DFT results

r2SCAN with a full core hole predicts that an O atom (neighbours Zn at 1.92 Å (which has 4 O), Zn at 1.94 Å (5 O), Zn at 1.97 Å (5 O), Zn at 2.01 Å (5 O)) in amorphous In-Ga-Zn oxide (In:Ga:Zn = 1:3:6) (defect-free, quenched sample 5, 1 eV broadening, energy scale calibrated to ZnO's measured peak) (remark: such values missed their lab check; a learned potential made the glass) has an O K-edge absorption onset at a cross section of 0.25 Mb of 532.02 eV, a centre of gravity of the oxygen K-edge X-ray absorption spectrum over 528–548 eV of 539.07 eV, an O K-edge XANES peak energy (peak 1 of 2) of 534.7 eV and an energy of the 2nd of 2 peaks in the O K-edge XANES of 543.6 eV.
RPBE-D3//r2SCAN+rVV10 gives Pt(MeCp)Me3 adsorbed on hydroxylated bixbyite In2O3(111), with 3.4 bridging OH per nm² (coverage 0.56 per nm², intact) (remark: not checked against measurements) an energy of adsorption, negative when adsorption is favorable of -0.83 eV.
HSE06 predicts that an O vacancy near the interface of Hf0.5Zr0.5O2/SiO2 on Si(001) (1.1 Å into the amorphous Hf0.5Zr0.5O2 from interface 2, the first interface of SiO2 with Hf0.5Zr0.5O2, at a site bonded to 1 Hf + 2 Zr, Fermi level at the VBM of Si, against O2 molecules) (remark: one site in one model; not converged with the cell's size; a lower structure may be missing; not checked against measurements) has a formation energy (q = +2) of 4.68 eV.
HSE06-D3(BJ)//r2SCAN+rVV10 predicts that the reaction SiH3* → SiH2* + H* (decomposition of an adsorbed fragment; the group's H moves to a surface Ge atom that is three or more bonds from its site, and its Si atom bonds to a surface Ge atom that is two bonds from its site) at the two atoms of one dimer (Ge-SiH3 and Sn-H) on otherwise uncovered germanium (001) surface with 2×1 periodicity (A = 2.56 nm² per surface cell) (remark: r2SCAN+rVV10 missed its lab check on barriers; a bare dimer is flat rather than buckled in some state; a spin crossing wasn't calculated; a structure isn't fully relaxed) has an activation energy E_a of 1.31 eV and a reverse barrier height E_b,rev of 0.93 eV.